Simulation summary

Crystal & Space group & Method & Remark & net magnetic moment μ [μ_B/atom] \\
\hline
HfNb$_{4}$O$_{8}$ & P6$_{3}$/mmc & DFT-r2SCAN & - & 0.0 \\
Rb$_{3}$Ca$_{2}$SbO$_{6}$ & C2/m & DFT-r2SCAN & - & 0.0 \\
defect chalcopyrite CdAl$_{2}$S$_{4}$ & - & HSEsol & - & 0.0 \\
Ti$_{4}$Ta$_{3}$GaAlC$_{6}$ & P2/m & DFT-r2SCAN & - & 0.0 \\
trirutile-type MgTa$_{2}$O$_{6}$ & - & DFT-r2SCAN & - & 0.0 \\
MgGa26N27 & F-43m & DFT-r2SCAN & - & 0.0 \\
VF$_{5}$ & R3c & r2SCAN+rVV10 & - & 0.0 \\
Cu$_{2}$SiSe$_{2}$S & Cmc2$_{1}$ & HSE06+D3 & - & 0.0 \\
Sc7ZrV7O28(CO4) & Fmm2 & DFT-HSE06 & - & 0.0 \\
ReB & Pnma & DFT-r2SCAN & - & 0.0 \\
TaW$_{2}$ & I4/mmm & DFT-PBEsol & - & 0.0 \\
AlSbO$_{4}$ & I4$_{1}$md & r2SCAN+rVV10 & - & 0.0 \\
Sc$_{4}$VC$_{4}$ & C2/m & DFT-r2SCAN & the magnetic order is undecided & 0.1 \\
ZnP$_{2}$I & P2$_{1}$/c & DFT-r2SCAN & - & 0.0 \\
TlSe-type TlInSe$_{2}$ & - & r2SCAN+rVV10 & - & 0.0 \\
Al$_{3}$GeSe$_{2}$ & P31m & DFT-r2SCAN & - & 0.0 \\